First-principles data

Formula  Symmetry  System  Functional  Remark  Result
Ag$_3$Cu(11$\bar{2}$0) slab  P$\bar{6}$m2  t$_{film}$ = 4.2 Å  HSEsol  doubtful  work function 4.32 eV
SrN6  Fddd  (010) surface, 8.6 Å film  DFT-r2SCAN  -  electron affinity 1.82 eV
TiNbGaC  P$\bar{6}$m2  Ti$_{\mathrm{Nb}}$[0], 32-atom simulation cell  r2SCAN+SOC  -  density of states within about 0.4 eV of the Fermi level 0.313 states/eV per atom
CoIn2  I4/mcm  (101) surface, 6.3 Å film  TASK  -  computed band gap 0.00 eV